monoclinic (P21/c) ZrO2 with Sb on 6.25% of the cation sites and compensating vacancies on 1.56% of the O sites, stress-free, one quasi-random Zr30Sb2O63 cell
functional: r2SCAN+rVV10
mean Born charge of antimony: 4.41 e
mean Born charge of zirconium: 5.32 e
mean Born charge of oxygen: -2.67 e